Calculated properties

Task: estimate the HSE06 on r2SCAN geometries result for an O atom (bonded to 2 Ga and 1 Zn at 1.87 to 2.03 Å) in amorphous InGaZnO4 of low density (5.53 g/cm³) (defect-free, quenched sample 3) (remark: such values missed their lab check; a learned potential made the glass).
Answer: C_Q(¹⁷O) 4.63 MHz